First-principles data

r²SCAN gives the (110) face of 3C-BaRuO3 a specific surface energy of 1.17 J/m^2.
r²SCAN gives the (132) face of orthorhombic ScTc2SiC [Cmcm, no. 63] a specific surface energy of 2.08 J/m^2.
r2SCAN+rVV10 predicts that the (130) face of orthorhombic CsYAgTe3 [Cmcm, no. 63] has a specific surface energy of 0.41 J/m^2.
r2SCAN+U predicts that the (211) face of orthorhombic NiNb2O6 [Pbcn, no. 60] has a specific surface energy of 1.08 J/m^2.
r2SCAN+U predicts that the (21-1) surface of Lu7BiMo4O24 [P2] has a specific surface energy of 0.92 J/m^2.
r2SCAN+rVV10 predicts that the (103) face of tetragonal CuHg2GaTe4 [I-4, no. 82] has a specific surface energy of 0.44 J/m^2.
r²SCAN gives the (001) face of tetragonal Li2Ti3Pt2AuIn3 [I-4m2, no. 119] a specific surface energy of 1.72 J/m^2.
r2SCAN+rVV10 gives the (111) face of tetragonal GeTe3 [P4/mmm, no. 123] (remark: perhaps lowered by a distortion) a specific surface energy of 0.31 J/m^2.
r²SCAN predicts that the (101) face of orthorhombic OsGeSi [Cmce, no. 64] has a specific surface energy of 1.41 J/m^2.
r²SCAN gives the (311) surface of Ba2Si3Te2O12 [Fdd2] a specific surface energy of 0.83 J/m^2.
r²SCAN gives the (116) face of tetragonal V2Mn5Co2Ga3 [I4mm, no. 107] a specific surface energy of 1.94 J/m^2.
r²SCAN predicts that the (210) face of orthorhombic MgGeN2 has a specific surface energy of 2.01 J/m^2.
r²SCAN gives the (103) face of tetragonal HgZnGeS4 [I-4, no. 82] a specific surface energy of 0.49 J/m^2.
r2SCAN+rVV10 gives the (01-1) face of triclinic Bi2CuI7 [P1, no. 1] a specific surface energy of 0.16 J/m^2.
r2SCAN+rVV10 predicts that the (21-30) face of B4 MgS has a specific surface energy of 0.76 J/m^2.
r²SCAN predicts that the (102) face of tetragonal GaSiSb [P41212, no. 92] (remark: may be polar) has a specific surface energy of 0.84 J/m^2.
r²SCAN predicts that the (211) face of cubic PtZn4 [Im-3m, no. 229] has a specific surface energy of 1.16 J/m^2.
r²SCAN gives the (110) face of tetragonal Li2CuVS4 [P-42m, no. 111] a specific surface energy of 0.31 J/m^2.
r2SCAN+rVV10 gives the (100) surface of Zn2Sn2As3P [C2] a specific surface energy of 0.88 J/m^2.
r2SCAN+rVV10 gives the (110) face of cubic Na3BiSe3 [P213, no. 198] a specific surface energy of 0.43 J/m^2.
r²SCAN gives the (111) surface of chalcopyrite CdSnP2 [I-42d] (remark: may be polar) a specific surface energy of 0.80 J/m^2.
r²SCAN gives the (11-1) face of M'-fergusonite ErTaO4 a specific surface energy of 1.02 J/m^2.
r2SCAN+rVV10 gives the (103) face of monoclinic Cs4Ba3Bi(CO3)4SeF3 [Pm, no. 6] (remark: may be polar) a specific surface energy of 0.43 J/m^2.
r2SCAN+rVV10 gives the (101) face of tetragonal ordered In0.8Ga0.2N [P42/mnm, no. 136] a specific surface energy of 1.51 J/m^2.